When a Ru<sub>4</sub>NbY<sub>3</sub>(110) slab (space group P4/mmm) (slab thickness = 4.6 Å) is calculated with r2SCAN meta-GGA, the theoretical energy gap is 0.00 eV.
We ran HSE06+D3 on a sheet of silicon monotelluride (SiTe) (space group Cmc2<sub>1</sub>) (1-layer-thick film) and found that its theoretical energy gap is 1.18 eV. In experiments on bulk SiTe (amorphous), the optical gap is 1.24 eV (mobility edge to mobility edge transition, pump-probe reflectivity).
We ran HSE06 hybrid DFT on a (001) film of Rh<sub>3</sub>Ti<sub>2</sub> (film thickness ~8 Å) and found that its theoretical energy gap is 0.00 eV.
When a (001) film of TaMgGe (ca. 14 Å thick, in the ordered crystal's own setting, outermost Mg sites occupied by Al) is calculated with DFT (PBEsol), the theoretical energy gap is 0.00 eV.
We ran HISS on MgPt2Ga (space group P63/mmc) and found that its theoretical energy gap is 0.00 eV.
When a CuPt<sub>5</sub>Mg<sub>4</sub>(101) slab (space group P4/mmm) (slab thickness = 11.6 Å) is calculated with N12, the theoretical energy gap is 0.00 eV.
We ran r2SCAN meta-GGA on the (001) surface of YPd4Sb2 (space group P42/mnm) (8.6 Å film) and found that its theoretical energy gap is 0.00 eV.
When CGeSi<sub>3</sub> (space group Imm2) is calculated with rVV10, the theoretical energy gap is 0.00 eV.
We ran HSE06 hybrid DFT on Cd<sub>3</sub>HgS<sub>2</sub>Se<sub>2</sub> (space group Cm) and found that its theoretical energy gap is 1.00 eV.
We ran HISS on an Al<sub>2</sub>BaTe<sub>4</sub>(101) slab (space group P4/nbm) (slab thickness = 5.2 Å) and found that its theoretical energy gap is 3.09 eV.
When Pt<sub>2</sub>TeSCl<sub>4</sub> (space group P1) is calculated with DD-RSH-CAM, the theoretical energy gap is 2.65 eV.
We ran HISS on Sc<sub>5</sub>GeS<sub>5</sub> (space group C2/m) and found that its theoretical energy gap is 0.00 eV.
We ran r2SCAN meta-GGA on a (11-20) film of La4N2O (about 9 Å thick (on the ordered crystal's own axes), with Gd for the outermost La) (remark: doubtful: the cell isn't fully relaxed) and found that its theoretical energy gap is 0.00 eV.
We ran r2SCAN+rVV10 on Pb<sub>2</sub>SBr<sub>2</sub> (space group R-3m) and found that its theoretical energy gap is 1.74 eV.
We ran DFT-LDA on diindium trioxide (In<sub>2</sub>O<sub>3</sub>) (space group R-3) and found that its theoretical energy gap is 1.14 eV. Measurements on In2O3 (Ia-3) find a band gap of 2.6 eV.
We ran r2SCAN meta-GGA on Ag<sub>2</sub>Zn<sub>3</sub>MgF<sub>10</sub> (space group Cm) and found that its theoretical energy gap is 2.07 eV.
When GaAl<sub>2</sub>B<sub>3</sub>N<sub>6</sub> (space group P31m) is calculated with HSE06@PBE, the theoretical energy gap is 5.44 eV.
We ran r2SCAN meta-GGA on Ir<sub>3</sub>MoTi<sub>4</sub> (space group Fmmm) and found that its theoretical energy gap is 0.00 eV.
We ran SG4 on a SnIn<sub>6</sub>Ba<sub>2</sub>(11-20) slab (space group P-3m1) (slab thickness = 13.5 Å) and found that its theoretical energy gap is 0.00 eV.
We ran BLYP on Cu<sub>3</sub>SbTe<sub>4</sub> (space group Fmm2) and found that its theoretical energy gap is 0.00 eV.
When Y<sub>2</sub>CaO<sub>2</sub> (space group I4/mmm) is calculated with DFT (PBEsol), the theoretical energy gap is 0.00 eV.
We ran HSEsol on ordered Cd<sub>0.8</sub>Hg<sub>0.2</sub>Se (space group R3m) and found that its theoretical energy gap is 0.82 eV.
When a (001) film of Pd<sub>2</sub>MgAs (ca. 8 Å thick, in the ordered crystal's own setting, outermost Mg sites occupied by In) is calculated with HSE12s, the theoretical energy gap is 0.00 eV.
We ran HSE06 hybrid DFT on zirconium(IV) molybdate (ZrMo<sub>2</sub>O<sub>8</sub>) (space group Pmn2<sub>1</sub>) and found that its theoretical energy gap is 4.57 eV.